Simulation summary

Q: What does PBEsol give for CuCdAlTe3 (Cm)?
A: The volume is 29 Å³ per atom.

Task: estimate the PET-OMat-S (machine-learned potential) result for Ir3WO8 (Immm).
Answer: volume 11 Å³ per atom

Q: What does SevenNet-l3i5 (machine-learned potential) give for TiVN (No. 129)?
A: The volume is 11 Å³ per atom.

Q: What does r2SCAN+rVV10 give for CsPbBiCl6 (P312)?
A: The volume is 37 Å³ per atom.

Q: What does EAM (force field) give for Ag$_{5}$Au$_{3}$ (No. 25)?
A: The volume is 17 Å³ per atom.

Q: What does PBEsol give for Ti3Ni2 (P4/mmm)?
A: The volume is 14 Å³ per atom.

Q: What does r2SCAN give for BaTiPN (P4/nmm)?
A: The volume is 20 Å³ per atom.

Q: What does N12 give for Sc$_{2}$Hf$_{5}$ZrN$_{8}$ (No. 139)?
A: The volume is 11 Å³ per atom.